First-principles data

CrN2W (P-3m1) by PBEsol (remark: doubtful) -> volume per atom 9.0 A^3/atom
cubic perovskite potassium tin triiodide, 4 GPa by PET-MAD-S 1.6 (machine-learned potential) -> volume per atom 40.0 A^3/atom